Calculated properties

hydroxylated monoclinic HfO$_2$($\bar{1}$11) surface (2.3 terminal OH/nm², 2.3 bridging OH/nm²), C atom (in C5H5Co; bonded to H, 2 C and Co; one of 5 alike) of the adsorbed product of the step O-H* + CoCp2 → O-Co(C5H5)* + CpH, coverage 0.76 per nm² by r2SCAN ΔSCF on r2SCAN+rVV10 geometries (remark: not checked against measurements; the product may have lower forms; functionals disagree widely) → ΔBE_initial(C 1s) vs. C bonded to 4 H in CH$_4$(g) 1.23 eV
α-cristobalite SiO$_2$(101) with 4.9 Q³ silanols/nm², C atom (in C5CrO5; bonded to O and Cr; C-O 1.15 Å, C-Cr 1.83 Å) of the adsorbed product of the step Cr(CO)6 → Cr(CO)5* + CO, coverage 0.61 per nm² by r2SCAN ΔSCF on r2SCAN+rVV10 geometries (remark: not checked against measurements; the product may have lower forms) → initial-state contribution to the C 1s XPS shift relative to C bonded to O and Cr in the isolated Cr(CO)$_6$ molecule -0.95 eV
hydroxylated hexagonal La2O3(0001), with 10.0 OH per nm², C atom (in C12H29N3Ta; bonded to 2 H, N and C; 4.0 Å above the adsorbate-free surface's top heavy atom) of the adsorbed product of the step O-H* + Ta(NtBu)(NEt2)3 → O-Ta(NtBu)(NEt2)2* + HNEt2, coverage 0.83 per nm² by r2SCAN ΔSCF on r2SCAN+rVV10 geometries (remark: not checked against measurements; one of several forms of this termination; the surface is metastable, as it has a lower form; the product may have lower forms) → initial-state part of the C 1s shift (relative to C bonded to 2 H, N and C in gaseous Ta(NtBu)(NEt2)3, a mean over 6 such atoms) -0.96 eV
hydroxylated cubic bixbyite In$_2$O$_3$(111) (3.4 bridging OH/nm²), C atom (in C5HF6O2; bonded to 3 F and C; C-F 1.33 to 1.37 Å, C-C 1.54 Å) of reacted hexafluoroacetylacetone (enol) (split into C5HF6O2 (on In) and H (on O)), coverage 0.56 per nm² by r2SCAN ΔSCF on r2SCAN+rVV10 geometries (remark: not checked against measurements; other products may be lower) → initial-state part of the C 1s shift (relative to C bonded to 3 F and C in gaseous Hhfac, 1.32, 1.34, 1.35 and 1.54 Å from its heavy neighbours) -0.46 eV